Computed values

* CsKNa2Te2 in P4mm, no. 99: HSE06 hybrid DFT computed largest eigenvalue gap in the neighborhood of the Fermi level 2.669 eV, computed energy gap between occupied and unoccupied states 2.669 eV
* KZnB3O6 in P-1: GW (G0W0 from r2SCAN) computed largest eigenvalue gap in the neighborhood of the Fermi level 7.248 eV, computed energy gap between occupied and unoccupied states 7.248 eV